LiEuSb (Pnma, #62) by r2SCAN -> calculated density 5.95 g/cm3, decomposition energy ΔE_d (compound minus competing phases) -90 meV atom⁻¹, crystal binding energy relative to isolated atoms 3.22 eV per atom, electronic density of states at the Fermi level N(E_F) 0.12 per eV per atom
AgTiCl6 (P-1) by r²SCAN+U+rVV10 -> magnetic moment per atom 0.00 Bohr magnetons per atom
CsLaO2 (P6_3/mmc, #194) by r²SCAN+rVV10 -> volume 20.8 Å3/atom
CsCu3Se3 (Pm-3n) by PBEsol -> volume 22.0 Å3/atom
Mg3Ge2H6Cl8 (P-3, #147) by r²SCAN+rVV10 -> magnetic moment per atom 0.00 Bohr magnetons per atom
Rb7Fe2F11 (I4/mmm) by r²SCAN+U (remark: the magnetic order is undecided) -> magnetic moment per atom 0.00 Bohr magnetons per atom
ScTiGe (I4/mmm, #139) by PBE -> magnetic moment per atom 0.00 Bohr magnetons per atom
CaSO4 (P-43m) by HSE06 -> theoretical VBM–CBM gap 7.32 eV
MnNi2Be2 (P4/mmm, #123) by r2SCAN -> volume 9.7 Å3/atom
CsNa2CuO2 (I4/mmm, #139) by r²SCAN+rVV10 -> magnetic moment per atom 0.00 Bohr magnetons per atom
IrTeI (P3m1) by r²SCAN+D4 -> volume 28.2 Å3/atom
MnMoCl4 (P422, #89) by r²SCAN+U -> E_f -1.26 eV per atom
Fe2Ga3 (P4/m, #83) by r2SCAN -> volume 13.2 Å3/atom
Rb2PdS2 (Immm, #71) by r²SCAN+rVV10 -> magnetic moment per atom 0.00 Bohr magnetons per atom
LiBH4 (F-43m) by r2SCAN -> volume 8.3 Å3/atom
Li2PtH2 (I4/mmm) by r2SCAN -> calculated density 7.07 g/cm3, decomposition energy ΔE_d (compound minus competing phases) -30 meV atom⁻¹, electronic density of states at the Fermi level N(E_F) 0.09 per eV per atom